With r²SCAN, we obtain for cubic EuPd2Sb [Fm-3m] a V/N of 20.3 Å³ per atom.

Experimentally, Tl2CdGeSe4 (I-42m) has a band gap of 1.71 eV (tetragonal). With HSE, we obtain for Tl2CdGeSe4 [I-42m] a theoretical direct band gap of 1.12 eV.

With GGA-PBE, we obtain for monoclinic LaCo6 [C2/m] a mass density of 7.55 g/cm^3, a decomposition energy ΔEd (compound minus competing phases) of 126 meV/atom, an energy of cohesion of 4.83 eV/atom and a density of states at the Fermi energy of 0.76 per eV per atom.

Calculations on cubic Co3Ni [Pm-3m] with r²SCAN yield a mass density of 9.14 g/cm^3, a decomposition energy ΔEd (compound minus competing phases) of 14 meV/atom, an energy of cohesion of 4.72 eV/atom and a density of states at the Fermi energy of 0.73 per eV per atom.